Compound; Symmetry; Case; Theory; Remark; Result
2H-MoTe2; -; interstitial Mn atom (Mn(i)), atoms exchanged with reservoirs of the pure elements; rev-vdW-DF2 with HSE06 band edges; "a lower state may be missing; not checked against measurements"; "ΔHf (EF = E_VBM + Eg/2) 0.80 eV; thermodynamically stable charge state at EF = E_VBM + Eg/2 0.00 e"
rhombohedral LaAlO3; R-3c; vanadium (V, which isn't a vacancy) on Al's site, with the pure elements as reservoirs; r2SCAN with HSE06 band edges; not checked against measurements; "ΔHf (EF = E_VBM + Eg/2) 1.51 eV; thermodynamically stable charge state at EF = E_VBM + Eg/2 1 e"
Ga7AlAs8; F-43m; Co on Al's site, an ordered alloy, with the pure elements as reservoirs; rev-vdW-DF2 with HSE06 band edges; not checked against measurements; "ΔHf (EF = E_VBM + Eg/2) 1.87 eV; thermodynamically stable charge state at EF = E_VBM + Eg/2 -1 e"
1T-HfS2; P-3m1; interstitial N atom (N(i)), atoms exchanged with reservoirs of the pure elements; rev-vdW-DF2 with HSE06 band edges; "a lower state may be missing; not checked against measurements"; "ΔHf (EF = E_VBM + Eg/2) 1.02 eV; thermodynamically stable charge state at EF = E_VBM + Eg/2 -1 e"
rhombohedral TiBaO3; R3m; Ti-site Pb (Pb(Ti)), atoms exchanged with reservoirs of the pure elements; HSE06; "a hybrid suits this metal reservoir poorly; not checked against measurements"; "ΔHf (EF = E_VBM + Eg/2) 7.93 eV; thermodynamically stable charge state at EF = E_VBM + Eg/2 0.00 e; ΔEf(q = 0) with the Fermi energy at the VBM 7.93 eV; ΔEf(q = -2) with the Fermi energy at the VBM 13.64 eV"
ordered Ga0.125Al0.875N; Cm; Ga-site Pb (Pb(Ga)), ordered alloy, chemical potentials referenced to the elemental phases; r2SCAN with HSE06 band edges; not checked against measurements; "ΔHf (EF = E_VBM + Eg/2) 4.52 eV; thermodynamically stable charge state at EF = E_VBM + Eg/2 1 e"
rhombohedral YOF; R-3m; interstitial Pt atom (Pt(i)), atoms exchanged with reservoirs of the pure elements; HSE06; "a lower state may be missing; a hybrid suits this metal reservoir poorly; not checked against measurements"; "ΔHf (EF = E_VBM + Eg/2) 5.65 eV; thermodynamically stable charge state at EF = E_VBM + Eg/2 0.00 e; ΔEf(q = +4) with the Fermi energy at the VBM -4.09 eV; ΔEf(q = +2) with the Fermi energy at the VBM -0.56 eV; ΔEf(q = 0) with the Fermi energy at the VBM 5.65 eV"
ordered AlSb0.125As0.875; F-43m; As-site F (F(As)), ordered alloy, 24g site with 4-fold Al coordination, mean distance 2.47 Å, atoms exchanged with the pure elemental phases; rev-vdW-DF2 with HSE06 band edges; not checked against measurements; "ΔHf (EF = E_VBM + Eg/2) -1.92 eV; thermodynamically stable charge state at EF = E_VBM + Eg/2 0.00 e"
rock-salt PbSe; Fm-3m; Pb-site La (La(Pb)), atoms exchanged with reservoirs of the pure elements; r2SCAN+rVV10 with HSE06 band edges; not checked against measurements; "ΔHf (EF = E_VBM + Eg/2) -4.04 eV; thermodynamically stable charge state at EF = E_VBM + Eg/2 1 e"
orthorhombic perovskite ZrPbO3; Pbam; Pb-site K (K(Pb)), on the 4h site with 8 O neighbours at a mean 2.73 Å, elemental reservoirs; r2SCAN with HSE06 band edges; not checked against measurements; "ΔHf (EF = E_VBM + Eg/2) -1.55 eV; thermodynamically stable charge state at EF = E_VBM + Eg/2 -1 e"
ordered Hf0.5Zr0.5O2; P21; Zr-site Re (Re(Zr)), ordered alloy, chemical potentials referenced to the elemental phases; HSE06; "a hybrid suits this metal reservoir poorly; not checked against measurements"; "ΔHf (EF = E_VBM + Eg/2) 7.51 eV; thermodynamically stable charge state at EF = E_VBM + Eg/2 1 e; ΔEf(q = +3) with the Fermi energy at the VBM 1.14 eV; ΔEf(q = +2) with the Fermi energy at the VBM 2.74 eV; ΔEf(q = +1) with the Fermi energy at the VBM 4.64 eV; ΔEf(q = 0) with the Fermi energy at the VBM 7.68 eV"
MgZn3Se4; P-43m; Y on Zn's site, an ordered alloy, with the pure elements as reservoirs; HSE06; "a hybrid suits this metal reservoir poorly; not checked against measurements"; "ΔHf (EF = E_VBM + Eg/2) -1.96 eV; thermodynamically stable charge state at EF = E_VBM + Eg/2 1 e; ΔEf(q = +1) with the Fermi energy at the VBM -3.28 eV"